DFT results

## GaIn2P3 [P3m1]
PBEsol results
D_calc: 4.599 g/cm^3
mean nearest-neighbour distance: 2.447 Å
unit cell dimension a: 4.053 Å
unit-cell edge length c: 9.955 Å
⟨d_NN⟩ (P site, 4-fold coordination): 2.486 Å

## NbSe5Ta [Imma]
MACE-MPA-0 (machine-learned potential) results
K_0: 48 GPa